{"formula": "Al3PAsSb", "sg": "P1", "case": "neutral Al vacancy (site 2 of 6), 48-atom cell, from the pure elements", "xc": "hybrid DFT (HSE06)", "remark": "doubtful: it includes the strain energy of another functional's geometry", "formation energy [eV]": 3.92}
{"formula": "rhombohedral Al4CoCuNi2", "sg": "R-3m, #166", "case": "neutral antisite aluminum on the nickel sublattice, 32-atom supercell, elemental reference states", "xc": "DFT (LDA)", "remark": "doubtful: it includes the strain energy of another functional's geometry", "formation energy [eV]": 1.90}
{"formula": "monoclinic Al2Ga2InP5", "sg": "Cm, #8", "case": "neutral missing phosphorus atom (next to 1 Al, 2 Ga and 1 In), 30-atom supercell, elemental reference states", "xc": "DFT (r2SCAN)", "formation energy [eV]": 3.74}
{"formula": "monoclinic Hf3Si8Ti5", "sg": "Pm, #6", "case": "neutral antisite titanium on the hafnium sublattice (site 1 of 3), 32-atom supercell, elemental reference states", "xc": "DFT (r2SCAN)", "formation energy [eV]": 0.12}
{"formula": "trigonal Hf4S9TeZr", "sg": "P3m1, #156", "case": "neutral missing sulfur atom (site 8 of 9), 45-atom supercell, elemental reference states", "xc": "rVV10", "formation energy [eV]": 3.63}
{"formula": "tetragonal BGa2Ru2Y", "sg": "P4/mmm, #123", "case": "neutral missing gallium atom, 24-atom supercell, elemental reference states", "xc": "hybrid DFT (HSE06)", "remark": "doubtful: it includes the strain energy of another functional's geometry", "formation energy [eV]": 2.89}
{"formula": "tetragonal Ca2Ga4SiZn3", "sg": "P-4m2, #115", "case": "neutral missing zinc atom (5-fold site), 30-atom supercell, elemental reference states", "xc": "DFT-PBEsol", "formation energy [eV]": 0.82}
{"formula": "monoclinic Au8CaNi4", "sg": "C2/m, #12", "case": "neutral antisite calcium on the nickel sublattice, 26-atom supercell, elemental reference states", "xc": "hybrid DFT (HSE06)", "remark": "doubtful: it includes the strain energy of another functional's geometry", "formation energy [eV]": -0.14}
{"formula": "monoclinic In4S3Te", "sg": "Pm, #6", "case": "neutral missing sulfur atom (site 2 of 3), 32-atom supercell, elemental reference states", "xc": "DFT (LDA)", "remark": "doubtful: it includes the strain energy of another functional's geometry", "formation energy [eV]": 2.65}
{"formula": "V9W4", "sg": "R-3m", "case": "neutral W vacancy (16-fold site), 52-atom cell, V-rich", "xc": "r²SCAN+SOC", "remark": "doubtful: it includes the strain energy of another functional's geometry", "formation energy [eV]": 5.83}
{"formula": "ThCr2Si2-type BaRu2As2", "sg": "I4/mmm", "case": "neutral Ru vacancy, 25-atom cell, from the pure elements", "xc": "optB88-vdW", "remark": "doubtful: it includes the strain energy of another functional's geometry", "formation energy [eV]": 0.64}
{"formula": "monoclinic Nb5Ta2", "sg": "C2/m, #12", "case": "neutral missing niobium atom (next to 5 Nb and 3 Ta), 28-atom supercell, Nb-rich conditions", "xc": "hybrid DFT (HSE06)", "remark": "doubtful: it includes the strain energy of another functional's geometry", "formation energy [eV]": 3.08}